First-principles data

Au₃Pd [C2/m], (1 0 0) facet, slab thickness = 9.4 Å | EAM (force field) | surface energy γ: 1.1 J m⁻²
hafnium zirconate [Pmmn], (0 1 0) facet, slab thickness = 3.6 Å | RPBE (remark: doubtful: it includes the strain energy of another functional's geometry) | surface energy γ: 0.6 J m⁻²